Simulation summary

| formula | space group | system | theory | remark | result |
|---|---|---|---|---|---|
| BaNi$_2$(PO$_4$)$_2$(01$\bar{1}$2) slab | R$\bar{3}$ | outermost layer O, subsurface Ni, from the bulk band edges | r²SCAN+U | - | electron affinity 2.57 eV |
| DyPSe3S | No. 2 | H interstitial | HSE | 4f levels left out | transition level above valence band (+1/-1) 1.61 eV; transition level below conduction band (+1/-1) 0.52 eV |
| Au$_4$Ga$_3$(1 0 1) slab | I4/mmm | outermost layer Au, subsurface Ga, Au and Ga | r²SCAN | - | work function 4.58 eV |
| Cs$_4$Mg$_3$H$_{10}$ | Cmce | Fe$_{Mg}$ center, Wyckoff position 4a (0, 0, 0) | r²SCAN with HSE06 band edges | further charges may be stable | unpaired electrons (charge +1) 1; unpaired electrons (charge 0) 0.00 |
| ordered Sn$_{0.5}$Ge$_{0.5}$Se(0 1 0) slab | Pmc2$_1$ | outermost layer Sn, subsurface 2 Se, from the bulk band edges | r²SCAN+rVV10 | - | electron affinity 3.65 eV |
| SrCu$_3$Sn$_4$O$_{12}$ | Im$\bar{3}$ | - | r²SCAN | - | net moment 0.15 μB per atom |
| YWN$_3$ | C2/c | W$_{Y}$ center, Wyck. 4e, frac. coords [0, 0.09, 0.25] | r²SCAN with HSE06 band edges | - | unpaired electrons (charge +3) 0.00; unpaired electrons (charge +2) 1; unpaired electrons (charge +1) 2; unpaired electrons (charge 0) 3; unpaired electrons (charge -1) 2 |
| C$_4$H$_8$Li$_2$O$_8$ | P$\bar{1}$ | F$_{O}$ center, 2i position, fractional coordinates 0.34, 0.23, 0.47 | HSE | - | transition level above valence band (+1/-1) 4.16 eV; transition level below conduction band (+1/-1) 2.29 eV |
| Sr$_3$Si$_2$As$_4$ | C2/c | Te$_{As}$ center, Wyckoff position 8f (0.24, 0.43, 0.25) | DD-RSH-CAM | - | transition level above valence band (+1/0) 1.56 eV; transition level below conduction band (+1/0) 0.03 eV |
| antifluorite Na2Se | Fm-3m | F on Se's site | r²SCAN+rVV10 with HSE06 band edges | - | transition level above valence band (+1/0) 2.51 eV; transition level below conduction band (+1/0) 0.53 eV |
| Y2Hf2O5Se2 | I4/mmm | Se vacancy | DD-RSH-CAM | further charges may be stable | transition level above valence band (+2/+1) 1.94 eV; transition level below conduction band (+2/+1) 1.67 eV; transition level above valence band (+1/0) 2.57 eV; transition level below conduction band (+1/0) 1.04 eV |
| Cr2XeF10 | P-1 | (001) surface, ending in F over CrF, F, F, Xe and F | r²SCAN+U+rVV10 | - | moment within spheres of topmost atoms (Cr) 1.53 μB |